Simulation summary

Compound & Symmetry & Theory & Bulk modulus [GPa] \\
\hline
BePSbSn & Cc, No. 9 & DFT (PBEsol) & 63 \\
SeSn$_3$Te$_5$Zn$_3$ & P2/m, No. 10 & PET-OMAD-S (machine-learned potential) & 51 \\
MgS$_2$Sc & R$\bar{3}$m, No. 166 & r2SCAN meta-GGA & 90 \\
Al$_4$As$_7$B$_3$ & R3m, No. 160 & PET-OMAD-S (machine-learned potential) & 83 \\